DFT results

1. Mo2Ru2CN3 (space group P3m1), pressure: 8 GPa: DFT-r2SCAN lattice parameter a 2.874 Å, c 11.27 Å, theoretical density 9.226 g cm⁻³, mean nearest-neighbour (NN) spacing 2.042 Å, shortest C–neighbor distance in the first coordination shell 2.038 Å, distance from carbon to the furthest atom in its first coordination sphere 2.253 Å
2. Ti2Ni (space group Fd-3m), +2.4% uniaxial strain along [001], other dimensions held: MEAM (force field) E(ε) − E(0) 4.786 meV atom⁻¹, uniaxial stress σ (positive in tension) 4.176 GPa
3. NiAl2 intermetallic (space group P-3m1): DFT (LDA) ρ0 × λ (∥ c) 8.595 10⁻¹⁶ Ω m²
4. zinc-blende indium phosphide (space group F-43m): GW (G₀W₀@PBE) calculated lowest direct bandgap 1.026 eV [experiment: band gap 1.35 eV (300 K)]
5. ZnSiN2 (space group P-6m2): rev-vdW-DF2 DOS near EF (about ±0.2 eV) 0.385 states/eV per atom
6. MnFePt6 intermetallic (space group P4/mmm): optB86b-vdW DOS near EF (about ±0.2 eV) 0.886 states/eV per atom, spin polarization ratio near the Fermi energy -2.70 %, max. atomic spin moment ms 3.736 μ_B
7. hexagonal GeSb4Te7 (space group P-3m1): PET-MAD-S 1.6 (machine-learned potential) (remark: doubtful: it includes the strain energy of another functional's geometry) formation enthalpy -0.1 eV per atom [experiment: formation enthalpy -135.32 kJ/mol (layered tetradymite-like, 298 K, silver-saturated, extrapolated from 455-505 K, EMF of galvanic cells)]
8. Hf2ZrCrC4 (hafnium zirconium chromium carbide) (space group C2/m): PET-OMat-S (machine-learned potential) average volume per atom 12 Å3/atom
9. Hg2Zn2Se2TeS (space group P3m1): optB88-vdW formation enthalpy -0.4 eV per atom
10. SnSiO4 (space group P63): PBE+D3(BJ) mh* (harmonic average over directions) 2.997 m_e
11. TaNbV2O10 (tantalum niobium vanadium oxide) (space group P4), uniaxial strain ∥ [001]: +0.8%: DFT-PBEsol lattice parameter a 6.783 Å, c 4.034 Å, theoretical density 4.793 g cm⁻³, mean nearest-neighbour (NN) spacing 1.737 Å, shortest Ta–neighbor distance in the first coordination shell 1.828 Å, distance from tantalum to the furthest atom in its first coordination sphere 2.206 Å
12. rock-salt magnesium oxide, under biaxial strain of +3% in the (111) plane, other dimensions fixed: DFT-PBEsol E(ε) − E(0) 19.74 meV atom⁻¹, mean in-plane normal stress in the tension-positive convention 10.98 GPa
13. EuH2 (europium(II) hydride) (space group Fm-3m): MACE-MPA-0 (machine-learned potential) formation enthalpy -0.7 eV per atom
14. ScNbSe4 (scandium niobium selenide) (space group P-6m2): LDA (VWN) DOS near EF (about ±0.2 eV) 1.028 states/eV per atom
15. TaNbCo4 (space group R-3m), -1% uniaxial strain along [1-100]: DFT-PBEsol net magnetic moment μ 0.1 μB per atom
16. RbCa4AsO3 (space group P-6m2), uniaxial strain ∥ [0001]: +1.6%, transverse dimensions constant: DFT-PBE (remark: without LO-TO splitting) highest-frequency Γ mode without LO–TO splitting 481 cm^-1